Computed values

Q: What does r2SCAN+rVV10 give for the ordered GaSb0.25As0.75(111) surface (P-43m) (remark: may be polar)?
A: The γ_surf is 0.99 J m⁻².

Q: What does DFT (r2SCAN) give for Ti30LuC31 (R-3)?
A: The bulk modulus K is 257 GPa.